First-principles data

rev-vdW-DF2//r2SCAN+rVV10 run on 5-fold site of α-AlF₃(011̄2), reaction AlH3* → Al vacancy + AlH3(g) at a top Al atom (originally bonded to 5 F), lateral cell area of 1.92 nm² (remark: not checked against measurements) finished: E_des of the etch product = 3.41 eV
rev-vdW-DF2//r2SCAN+rVV10 run on amorphous HfO₂ with 6.7 F/nm², reaction Hf(NMe2)2* + 2 F* → Hf vacancy + HfF2(NMe2)2(g) at a top Hf atom (originally bonded to 5 F and 1 O), lateral cell area of 1.19 nm² (remark: not checked against measurements; one patch of a glass that a learned potential made; the surface is metastable, as it has a lower form) finished: E_des of the etch product = 4.08 eV
ωB97M-V//r2SCAN+rVV10 run on clean (0001)-oriented α-Al₂O₃ slab, reaction AlCl3(NH3)2* + 3 H* (on O) → Al vacancy holding 3 H + AlCl3(NH3)2(g) at a top Al atom (originally bonded to 3 O), lateral cell area of 1.37 nm² (remark: not checked against measurements; a state may be metastable) finished: E_des of the etch product = 3.20 eV